Simulation summary

bare (100) face of MgO, surface O atom (bonded to 5 Mg, and to Ti of the adsorbate; 0.2 Å above the adsorbate-free surface's top heavy atom) beside the adsorbed product of the step TiCl4 → TiCl3* + Cl*, at a coverage of 0.71/nm² by r²SCAN on r²SCAN+rVV10 geometries (remark: the product may have lower forms) → ground-state partial charge on O from Bader analysis -1.45 e, Bader charge of O with the core hole (hole charge included) -0.89 e
otherwise hydrogen-covered (0001) face of 4H-SiC with bilayer steps, reaction CH3Cl(g) → CH3* + Cl* (dissociative adsorption) at two neighbouring atoms of a step's edge (bare C and bare C), in-plane supercell area 2.62 nm² by RPBE//r²SCAN+rVV10 (remark: r2SCAN+rVV10 missed its lab check on barriers; a higher saddle may lie on the way; a spin crossing wasn't calculated; its electronic state is in doubt) → ΔE‡ (from the adsorbed state) 1.44 eV, overall barrier height, largest energy difference between any state and a later, higher one 1.59 eV
α-cristobalite SiO2(101) surface with 4.9 single silanol groups per nm², band of the rock of CH2 bonded to C and Mo (mixed with the rock of CH3 bonded to C; one mode per cell) at the reacting site after the step O-MoCl4* + BEt3 → O-MoEtCl3* + BEt2Cl (earlier: MoCl5 binds at O-H and loses Cl as HCl), 1.6 nm² per periodic cell by r²SCAN+rVV10 (remark: not checked against measurements; the product may have lower forms) → out-of-plane IR intensity per cell 0.0 km/mol
ordered Hf0.5Zr0.5O2 (#7), vacancy–H complex (V_O–H_i), O position, neighbour shell 2 Hf + 2 Zr averaging 2.19 Å, spin moment 1 μB at q = 0, 0 μB at q = -1, metastable at q = 0 by DD-r²SCAN (remark: one charge is never the lowest (negative U); the host also self-traps holes; such values missed their lab check) → vertical luminescence energy for valence-band hole capture, initial defect charge -1 4.09 eV, vertical photoionisation energy for hole release from charge state 0 6.14 eV
amorphous indium zinc oxide with an atomic In:Zn ratio of 1:5, O atom (neighbours Zn at 1.96 Å (which has 4 O), Zn at 2.00 Å (5 O), In at 2.16 Å (6 O), In at 2.18 Å (6 O)), pristine, quenched model 1, 1 eV broadening, energies calibrated against the measured ZnO peak by LAK with a full core hole on r²SCAN geometries (remark: not checked against measurements; a learned potential made the glass) → O K-edge absorption cross section at the 1st of 2 peaks 0.78 Mb, σ_abs at O K-edge peak 2 of 2 0.87 Mb
GeO2 (amorphous), one N2 molecule, at one cell's bottleneck, in a ring of 8 Ge and 8 O atoms, centred 1.38 Å from the nearest atom of the undisturbed glass, closest contact N to O 2.63 Å by rev-vdW-DF2 on r²SCAN+rVV10 geometries (remark: not checked against measurements; a learned potential made the glass; bonds of the glass change) → overall permeation barrier along the optimal minimum-energy path (MEP) through the glass, referenced to the isolated gas species 1.50 eV, diffusion barrier (highest point on the lowest-barrier path through the glass, relative to the lowest-energy site) 1.79 eV
surface-hydroxylated m-HfO2(-111) (2.3 OH_t and 2.3 OH_br per nm²), Si atom (in C3H9Si; bonded to 3 C, and to O of the surface) of reacted SiMe3F (split into C3H9Si (on O) and F (on Hf)), at a coverage of 0.76/nm² by r²SCAN ΔSCF on r²SCAN+rVV10 geometries (remark: its lab check passed, but had no case like this; other products may be lower) → Si 2p3/2 binding energy (referenced to the vacuum level of the adsorbate-free surface, calibrated to one measured line) 106.46 eV
orthorhombic germanium(II) selenide, Bi substitutional on Se, atoms exchanged with reservoirs of the pure elements by r²SCAN+rVV10 with HSE06 band edges (remark: not checked against measurements) → E_form (E_F at midgap) 1.70 eV, equilibrium charge state for a mid-gap Fermi level -1 e
the reaction Rh(Me-amd)(CO)2* → Rh(Me-amd)(CO)* + CO* on Rh(111) precovered with 23.5 B per nm², 1.57 nm² cell, Me-amd: N,N'-dimethylacetamidinate by harmonic transition-state theory on RPBE//rev-vdW-DF2 (remark: the layer has a lower arrangement that the search missed; the surface itself rearranges; the search may have missed a lower arrangement of the layer; may be too fast, as any rise to the separated fragments isn't counted) → log10 of the reaction probability per gas-surface collision at 300 °C -17.3
non-crystalline In–Ga–Zn oxide with [In]:[Ga]:[Zn] = 3:2:1, O atom (bonded to 3 In; 3.08 Å from the defect) at interstitial H (charge -1; as a hydroxyl; nearest metals Ga at 2.4 Å, In at 2.5 Å, In at 2.8 Å, In at 3.0 Å and In at 3.6 Å) by LAK on r²SCAN geometries (remark: such values missed their lab check; a learned potential made the glass; it may ionize in a larger cell; metals trap two of the electrons, and in HSE06 such forms are almost never as stable as charge +1) → NQCC C_Q for ¹⁷O 4.29 MHz
clean m-ZrO2(-111), N atom (in C12H29N3Ta; bonded to C and Ta, and to Zr of the surface) of reacted Ta(NtBu)(NEt2)3 (split into C12H29N3Ta (on O and Zr) and C4H10N (on Zr)), at a coverage of 0.56/nm² by r²SCAN ΔSCF on r²SCAN+rVV10 geometries (remark: not checked against measurements; other products may be lower) → core-level N 1s binding-energy shift (relative to N bonded to C and Ta in gaseous Ta(NtBu)(NEt2)3) 0.59 eV, initial-state part of the N 1s shift (relative to N bonded to C and Ta in gaseous Ta(NtBu)(NEt2)3) 1.65 eV, final-state (screening) part of the N 1s shift (relative to N bonded to C and Ta in gaseous Ta(NtBu)(NEt2)3) -1.06 eV
(2×1)-reconstructed Si0.5Ge0.5(100) surface with each dimer atom terminated by one hydrogen atom, etch step (*Si)GeH3 + *Ge-H → *Si + *Ge + GeH4(g) (GeH4 leaving, with a neighbour's H; once the site has reacted with 2 H2), Ge center with bond distances of 1.53, 1.53 and 1.54 Å to H and 2.40 Å to Si before reaction, 2.40 Å bond cleaved, 1.22 nm² simulation cell by transition-state theory on RPBE//r²SCAN+rVV10 (remark: r2SCAN+rVV10 missed its lab check on barriers; one random arrangement of the alloy) → log10 rate constant for passage through the transition state (s⁻¹, T = 25 °C) -9.0, log10 rate constant for passage through the transition state (s⁻¹, T = 250 °C) 0.8, log10 rate constant for passage through the transition state (s⁻¹, T = 600 °C) 6.0
amorphous gallium zinc oxide with an atomic Ga:Zn ratio of 1:1, O atom (neighbours Ga at 1.85 Å (which has 3 O), Ga at 1.88 Å (4 O), Zn at 1.92 Å (3 O); 2.8 Å from the defect) at an O vacancy (charge 0; the missing O was bonded to 2 Ga and 2 Zn; nearest metals Zn at 1.7 Å, Ga at 1.8 Å, Ga at 1.8 Å, Zn at 2.6 Å and Zn at 3.1 Å) by r²SCAN with a full core hole (remark: such values missed their lab check; a learned potential made the glass) → defect-induced shift of the same atom's O K-edge onset -0.36 eV, change in oxygen K-edge X-ray absorption centroid energy from that of the same atom without the defect 0.05 eV
aluminium nitride (AlN), C–Ti complex (C_N–Ti_Al), charge +1, spin 1/2, about C3v symmetry, nucleus: Al with 4 N at 1.89 to 1.90 Å, 2.97 Å from the atom with the most spin by DD-PBE0 on HSE06 geometries → ²⁷Al C_Q 1.43 MHz, spin density integrated over the atom's Voronoi cell -0.002 electrons
Li2Sn5 (#127), r2SCAN-optimized geometry by r²SCAN with spin–orbit coupling + Boltzmann transport with a constant mean free path (remark: the same calculation in r2SCAN missed its lab check; a component's sign depends on the scattering that is assumed) → 295 K ordinary Hall coeff. (low field, B along a, − for electrons, + for holes) 0.482 ×10⁻¹⁰ m³/C, low-field ordinary Hall coefficient R_H at 295 K for B ∥ c 0.177 ×10⁻¹⁰ m³/C, directional mean of the ordinary Hall coefficient for ω_cτ ≪ 1 at 295 K (R_H < 0 for electrons) 0.381 ×10⁻¹⁰ m³/C
SiH3 adsorbed on Ru/Si-terminated CsCl-type RuSi(110) precovered with 3.1 PF3 per nm², slab cell with a surface area of 0.97 nm² by RPBE//rev-vdW-DF2 (remark: the same calculation in rev-vdW-DF2 missed its lab check on clean surfaces) → formation energy referenced to gas-phase SiH4 and H2 -0.51 eV, shift in adsorption energy vs. the clean surface (positive if weaker) 0.31 eV
gas-phase protolysis Ti(N(CH3)2)3Cp + N2H4 → Ti(N(CH3)2)2(NH2NH)Cp + HN(CH3)2 by ωB97X-D3(BJ) → entropy of activation at 298 K with respect to the free reactants (singlet channel, 1 bar standard state) -218.6 J/(mol K), ZPE correction to the singlet barrier height measured from the isolated reactants 2.8 kJ/mol
Nb4N3 (#139), Ge substitutional on N, most favorable crystallographically distinct site by RPBE on r²SCAN geometries (remark: not checked against measurements) → heat of solution of germanium (references: bulk Ge, N2) 5.27 eV
B2H6 on the unhydroxylated clean wz-ZnO(10-10) surface, molecular adsorbate, areal density 0.75 nm⁻² by rev-vdW-DF2//r²SCAN+rVV10 (remark: not checked against measurements; at best metastable, as a reacted form is lower in r2SCAN+rVV10) → E_ad (negative values indicate attraction to the surface) -0.62 eV
MnCl2 (10-14), reaction Mn* + 2 Cl* + PEt3(g) → Mn vacancy + MnCl2(PEt3)(g) at a top Mn atom (originally bonded to 5 Cl), 1.58 nm² slab cell by r²SCAN+rVV10 (remark: not checked against measurements) → overall energy of reaction per atom etched 1.54 eV
Ge dangling bond (backed by two Si and one Ge) with added NH2 near the interface of SiO2 on relaxed Si0.25Ge0.75(001), located in Si0.25Ge0.75, interface 1 at a distance of 1.4 Å by HISS (remark: one site in one model; shallow levels aren't counted; a lower structure may be missing; the passivant also bonds to other atoms; its depth differs with its charge) → stable charge state q for E_F anywhere in the Si0.25Ge0.75 band gap 0.00 e
unsupported (-111) nanosheet comprising 6 cationic layers of m-HfO2 (P21/c), bare 2×1 supercell of 87 Å² with 2 La substituting for Hf and 1 O vacancy, dopants in cation layer 2 from the surface by one-shot HSE06 on r²SCAN+rVV10 orbitals and geometries (remark: the same calculation in r2SCAN+rVV10 missed its lab check) → energy of segregation from the slab's innermost layers (negative when energetically favourable) -0.175 eV per La
titanium disilicide (TiSi2) (#70), freestanding 1.24 nm thick membrane with (111) surface orientation, made, a the shortest and c the longest lattice parameter, 20-atomic-layer film, Si-terminated top and bottom by a cut 0.28 Å above the next Si layer, F coverage of 4.4 atoms/nm² as an ordered layer on the top face, temperature 300 K, transport direction [1-10], partitioned by atomic-sphere projection by DFT-r2SCAN → proportion of the total ballistic conductance G_bal in the fluorine adlayer 0.5 %, ballistic conductance projected onto layer 1 from the top (Si), normalised to the total 1.7 %, ballistic conductance projected onto layer 2 from the top (Si), normalised to the total 3.4 %, ballistic conductance projected onto layer 3 from the top (Si), normalised to the total 3.8 %, ballistic conductance projected onto layer 4 from the top (Ti), normalised to the total 12.0 %, ballistic conductance projected onto layer 5 from the top (Ti), normalised to the total 11.3 %
(2×1) Si(001) with H termination everywhere else, band of the symmetric Ge-H stretch of GeH3 bonded to Si (one mode per cell) at the reacting site after the step Ge2H6(g) → GeH3* + GeH3* (at the two atoms of one dimer (bare Si and bare Sn)), 2.4 nm² per periodic cell by DFT-PBEsol (remark: the product may have lower forms) → harmonic vibrational frequency 2058 cm-1